When HfRu₂Ti₂V₂Zr (space group P4̄m2) is calculated with optB88-vdW, the net moment is 0.00 μB per atom. When Mg2Cd3Hg3Se2Te6 (space group P1) is calculated with r2SCAN meta-GGA, the calculated smallest direct gap is 0.550 eV. We ran PBEsol+DMFT on LaNiPtScZn₄ (space group Amm2) and found that its calculated band gap is 0.00 eV. When gold tin antimonide (Au₅SnSb) (space group P4/mmm) is calculated with DFT (PBEsol), the volume is 20.1 Å³ per atom. We ran HSE06 hybrid DFT on CaCu2Ga (space group R-3m) (on the lattice of CaCu2Al) and found that its calculated band gap is 0.00 eV. When cesium thallium gallium oxide (Cs₃Tl₂GaO₆) (space group C2/m) is calculated with HSE06 hybrid DFT, the mean electron mass is 0.30 electron masses. We ran HSE12s on calcium aluminum telluride (Ca₂Al₂Te₅) (space group P3̄m1) and found that its calculated smallest direct gap is 1.073 eV. When vanadium nitride (V₄N) (space group Pm3̄m) (+0.5% (110) biaxial strain) is calculated with MVS, the density of states within about 0.2 eV of the Fermi level is 1.141 states/eV per atom. We ran PET-MAD-S 1.6+D3(BJ) (machine-learned potential) on SSe₂Te₃Zn₆ (space group Aem2) and found that its shear modulus (Hill average) is 27.14 GPa, its Young's modulus (Hill average) is 70.28 GPa, its highest zone-centre vibration of the computed cell is 290.1 cm⁻¹, its energy relative to the Pmm2 order is -0.880 meV/atom, its Poisson's ratio (Hill average) is 0.295 and its longitudinal speed of sound in a polycrystal is 4.136 km/s. We ran r2SCAN meta-GGA on intermetallic Ru₅Ni₄ (space group I4/mmm) and found that its energy of formation is 0.15 eV per atom. When CSe₂ (space group Cmce) is calculated with PBEsol+D3 (remark: doubtful), the mean electron mass is 1.68 electron masses. When rock-salt FNa (+0.8% (001) biaxial strain) is calculated with SevenNet-l3i5 (machine-learned potential), the energy relative to the unstrained cell is 0.472 meV/atom and the mean in-plane stress, positive in tension is 0.716 GPa. When In3Al3Se2Te4 (space group Cm) (+1% biaxial strain in the (001) plane, other dimensions held) is calculated with rev-vdW-DF2, the energy relative to the unstrained cell is 1.140 meV/atom and the mean in-plane stress, positive in tension is 0.572 GPa. When C₆H₈Cl₂N₂Ni (space group P2/c) is calculated with rSCAN (remark: doubtful: it includes the strain energy of another functional's geometry), the energy of formation is -0.29 eV per atom. We ran TM on iron platinum boride (FePt₃B₄) (space group Pmm2) and found that its density of states within about 0.2 eV of the Fermi level is 0.284 states/eV per atom, its spin polarisation near the Fermi level is -6.44 % and its largest spin moment on one atom is 1.078 μB. When intermetallic Co₄FePtNi₁₂ (space group P1̄) is calculated with HSE12, the density of states within about 0.4 eV of the Fermi level is 0.178 states/eV per atom, the spin polarisation near the Fermi level is 7.06 % and the largest spin moment on one atom is 3.408 μB. When barium zirconium oxide (Ba₆ZrO₈) (space group Fm3̄m) (+6.75% [110]/[001] shear strain) is calculated with HSE06 hybrid DFT, the calculated band gap is 3.95 eV. We ran DFT (PBEsol) on C₆HfSi₄Zr (space group Cm) (+1% (001) biaxial strain) and found that its calculated band gap is 0.34 eV. We ran r2SCAN meta-GGA on intermetallic BaIn (space group P1̄) and found that its density is 5.433 g/cm³, its mean distance to the nearest neighbour is 3.317 Å, its lattice constant a is 6.709 Å, its lattice constant b is 6.720 Å, its lattice constant c is 7.288 Å and its mean distance from the In site to its 2 nearest neighbours is 3.098 Å. When tungsten molybdenum sulfide (W₂MoS₆) (space group P6̄m2) is calculated with rVV10, the energy of formation is -0.91 eV per atom. We ran HSE06+D3(BJ) on F₂O₂Pd (space group P1̄) (+0.8% (100) biaxial strain) and found that its calculated smallest direct gap is 2.163 eV. We ran r2SCAN meta-GGA on Ga₂GeIn₂MgO₈ (space group Cm) and found that its mean electron mass is 0.95 electron masses. When tantalum platinum telluride (TaPtTe₅) (space group Cmcm) (ε_biax = +3% in the (010) plane, all other strains zero) is calculated with rev-vdW-DF2, the density of states within about 0.4 eV of the Fermi level is 0.351 states/eV per atom, the energy relative to the unstrained cell is 22.33 meV/atom and the mean in-plane stress, positive in tension is 3.922 GPa. We ran MACE-MPA-0 (machine-learned potential) on yttrium nitride (Y₃N₂) (space group R3̄m) and found that its volume is 18.7 Å³ per atom.